At the ωB97M-V//r2SCAN+rVV10 level, a neutral Ge atom on Si's site in H-terminated Si(001)-(2×1) under +1.5% in-plane strain (2.44 nm² simulation cell) (remark: r2SCAN+rVV10 missed its lab check) shows a segregation energy to the 6th atomic layer from the 9th (negative = energetically favored) of 0.00 eV.